{"compound": "BaPd3Si2 (barium palladium silicide)", "space_group": "C2/m, no. 12", "method": "r2SCAN", "interband ε2 (0.5 eV)": 82, "interband ε2 (0.75 eV)": 57, "interband ε2 (1 eV)": 39, "interband ε2 (1.25 eV)": 29, "interband ε2 (1.5 eV)": 21, "interband ε2 (2 eV)": 11}
{"compound": "intermetallic CaRh2Zn3", "space_group": "P6/mmm, no. 191", "method": "r2SCAN", "interband ε2 (3 eV)": 13, "interband ε2 (5 eV)": 5.4}
{"compound": "intermetallic YV2Al20", "space_group": "Fd-3m, no. 227", "method": "r2SCAN", "interband ε2 (0.5 eV)": 147, "interband ε2 (0.75 eV)": 125, "interband ε2 (1 eV)": 94, "interband ε2 (1.25 eV)": 62, "interband ε2 (1.5 eV)": 43, "interband ε2 (2 eV)": 28}
{"compound": "intermetallic Y2NiPdAl4", "space_group": "Amm2, no. 38", "method": "r2SCAN", "interband ε2 (3 eV)": 11, "interband ε2 (5 eV)": 8.0}
{"compound": "intermetallic ScMg8", "space_group": "I4/mmm, no. 139", "method": "r2SCAN", "interband ε2 (3 eV)": 6.6, "interband ε2 (5 eV)": 1.1}
{"compound": "intermetallic La2NiBi4", "space_group": "P-4m2, no. 115", "method": "r²SCAN+rVV10", "interband ε2 (0.5 eV)": 82, "interband ε2 (0.75 eV)": 45, "interband ε2 (1 eV)": 22, "interband ε2 (1.25 eV)": 13, "interband ε2 (1.5 eV)": 8.9, "interband ε2 (2 eV)": 7.9}
{"compound": "intermetallic Ag4ZnAl", "space_group": "Cmmm, no. 65", "method": "r2SCAN", "interband ε2 (3 eV)": 10, "interband ε2 (5 eV)": 3.4}
{"compound": "Ti2CoB2 (titanium cobalt boride)", "space_group": "P4/mbm, no. 127", "method": "r2SCAN", "interband ε2 (3 eV)": 18, "interband ε2 (5 eV)": 11}
{"compound": "La2RhPt3Sn4", "space_group": "P-4m2", "method": "r2SCAN", "interband ε2 (3 eV)": 9.4, "interband ε2 (5 eV)": 7.5}
{"compound": "intermetallic Rh2IrPt", "space_group": "R-3m, no. 166", "method": "r2SCAN", "interband ε2 (3 eV)": 15, "interband ε2 (5 eV)": 4.4}
{"compound": "intermetallic La8RhCu2", "space_group": "C2/m, no. 12", "method": "r2SCAN", "interband ε2 (0.5 eV)": 83, "interband ε2 (0.75 eV)": 62, "interband ε2 (1 eV)": 50, "interband ε2 (1.25 eV)": 43, "interband ε2 (1.5 eV)": 35, "interband ε2 (2 eV)": 22}
{"compound": "Ag4In2Al", "space_group": "Cm", "method": "r2SCAN", "interband ε2 (0.5 eV)": 121, "interband ε2 (0.75 eV)": 72, "interband ε2 (1 eV)": 50, "interband ε2 (1.25 eV)": 33, "interband ε2 (1.5 eV)": 26, "interband ε2 (2 eV)": 19}
{"compound": "LaPt2In", "space_group": "R-3m", "method": "r2SCAN", "interband ε2 (3 eV)": 12, "interband ε2 (5 eV)": 7.2}
{"compound": "YScP2", "space_group": "P4/mmm", "method": "r2SCAN", "interband ε2 (3 eV)": 11, "interband ε2 (5 eV)": 7.3}
{"compound": "Ag7Au2", "space_group": "P-31m", "method": "r2SCAN", "interband ε2 (0.5 eV)": 61, "interband ε2 (0.75 eV)": 19, "interband ε2 (1 eV)": 7.2, "interband ε2 (1.25 eV)": 3.5, "interband ε2 (1.5 eV)": 2.0, "interband ε2 (2 eV)": 0.85}
{"compound": "Sc4RuRh", "space_group": "P4/mmm", "method": "r2SCAN", "interband ε2 (3 eV)": 12, "interband ε2 (5 eV)": 9.8}
{"compound": "intermetallic Sc2RhIrGa4", "space_group": "Amm2, no. 38", "method": "r2SCAN", "interband ε2 (3 eV)": 13, "interband ε2 (5 eV)": 9.1}
{"compound": "ZnZr4N3 (zinc zirconium nitride)", "space_group": "P63/mmc, no. 194", "method": "r2SCAN", "interband ε2 (0.5 eV)": 58, "interband ε2 (0.75 eV)": 58, "interband ε2 (1 eV)": 56, "interband ε2 (1.25 eV)": 39, "interband ε2 (1.5 eV)": 25, "interband ε2 (2 eV)": 18}
{"compound": "Fr2KZnF6 (francium potassium zinc fluoride)", "space_group": "Fm-3m, no. 225", "method": "r2SCAN", "interband ε2 (0.5 eV)": 0.00, "interband ε2 (0.75 eV)": 0.38, "interband ε2 (1 eV)": 1.1, "interband ε2 (1.25 eV)": 0.74, "interband ε2 (1.5 eV)": 0.31, "interband ε2 (2 eV)": 0.02}
{"compound": "intermetallic Sr2AuZn", "space_group": "Amm2, no. 38", "method": "r2SCAN", "interband ε2 (3 eV)": 3.9, "interband ε2 (5 eV)": 3.9}
{"compound": "Ca2AuZn4Si3 (calcium gold zinc silicide)", "space_group": "P-4m2, no. 115", "method": "r2SCAN", "interband ε2 (3 eV)": 22, "interband ε2 (5 eV)": 7.3}
{"compound": "Fe2ZnAl3", "space_group": "P4/mmm", "method": "r2SCAN", "interband ε2 (0.5 eV)": 63, "interband ε2 (0.75 eV)": 41, "interband ε2 (1 eV)": 35, "interband ε2 (1.25 eV)": 32, "interband ε2 (1.5 eV)": 22, "interband ε2 (2 eV)": 22}
{"compound": "Pd3ZnSb (palladium zinc antimonide)", "space_group": "P21/m, no. 11", "method": "r2SCAN", "interband ε2 (3 eV)": 10, "interband ε2 (5 eV)": 7.1}
{"compound": "intermetallic LaPtCuGa5", "space_group": "Imm2, no. 44", "method": "r2SCAN", "interband ε2 (0.5 eV)": 91, "interband ε2 (0.75 eV)": 48, "interband ε2 (1 eV)": 34, "interband ε2 (1.25 eV)": 34, "interband ε2 (1.5 eV)": 30, "interband ε2 (2 eV)": 27}